Calculated properties

We ran LAK on r2SCAN geometries on an O atom (bonded to 2 In and 2 Zn; 3.03 Å from the defect) at interstitial H (charge +1; as a hydroxyl; nearest metals Zn at 2.4 Å, Zn at 2.4 Å, In at 2.7 Å, In at 2.7 Å and In at 2.7 Å) in underdense amorphous InGaZnO4 of density 5.24 g/cm³ (remark: such values missed their lab check; a learned potential made the glass) and found that its quadrupole coupling C_Q of ¹⁷O is 1.69 MHz.